Calculated properties

Within r2SCAN, W solute in palladium silicide [P-62m, #189] (chemical-potential range limited by precipitation of the pure elements or by vacancies forming spontaneously, without other compounds as competing phases) (remark: this method missed its lab check) is found to have an equilibrium activation energy Q for diffusion via Pd vacancies in the Pd-rich limit, measured from its lowest-energy site of 3.78 eV and a Q (V_Pd mechanism, equilibrium, Si-rich, from the most stable site) of 1.92 eV.